Within r2SCAN+rVV10, the reaction Al(NMe3)* + NMe3(g) → Al(NMe3)2* at a top Al atom (originally bonded to 5 F) on α-AlF3(01-12) at its fivefold site (1.92 nm² cell) (remark: not checked against measurements; a state may be metastable) is found to have a reaction energy of the ligand's uptake of 1.33 eV.
Within rev-vdW-DF2//r2SCAN+rVV10, the reaction AlCl3(py)* + pyridine(g) → AlCl3(py)2* (py = pyridine) at a top Al atom (originally bonded to 3 O) on bare α-Al2O3(0001) (1.37 nm² cell) (remark: not checked against measurements; a state may be metastable; crowded by its periodic images) is found to have a reaction energy of the ligand's uptake of -0.85 eV.
Within HSE06-D3(BJ)//r2SCAN+rVV10, the reaction Hf* + NH3(g) → Hf(NH3)* at a top Hf atom (originally bonded to already come out onto the surface, 6.3 Å from its site, and has 6 F) on F-covered monoclinic HfO₂(1̄11), 18.3 F atoms/nm² (reconstructed surface, 1.31 nm² cell) (remark: not checked against measurements; the surface has many rebuilt forms, and lower ones may exist; the surface is metastable, as it has a lower form) is found to have a reaction energy of the ligand's uptake of -1.42 eV.